Computed values

r²SCAN run on Rb2MoCl4Br2 (I4/mmm, no. 139) finished: cell length a = 7.139 Å, c-axis lattice parameter = 10.68 Å, density ρ = 3.468 g cm⁻³, average nearest-neighbor distance = 2.687 Å
sX-LDA run on CuAu-ordered CuAlS2 finished: computed Eg = 2.74 eV; vs measured: CuAlS2 (chalcopyrite): band gap = 3.5 eV (approximate)
DD-r²SCANH run on Rb2AgAlCl6 (Fm-3m, no. 225) finished: computed Eg = 5.60 eV
DFT-LDA run on BaAsF (Cmcm, no. 63) (remark: doubtful) finished: N(E) within ~0.2 eV of EF = 0.168 states/eV per atom
DD-RSH-CAM run on rock salt CaO (Fm-3m, no. 225), biaxially strained by +1.6% in the (111) plane finished: computed Eg = 7.11 eV; vs measured: unstrained CaO (Fm-3m): band gap = 7.03 eV
GGA-PBEsol run on CdAs2 (I4122, no. 98), under 4.5 GPa finished: elastic stiffness constant C33 = 121.1 GPa, elastic stiffness constant C44 = 35.23 GPa, VRH Poisson's ratio = 0.383
r²SCAN run on TaAgPtPd (I-4m2), on the lattice of TaRhPtPd finished: room-temperature resistivity = 59.7 μΩ·cm
GAM run on HfTa2 (P-62m, no. 189) finished: E_form = 0.28 eV atom⁻¹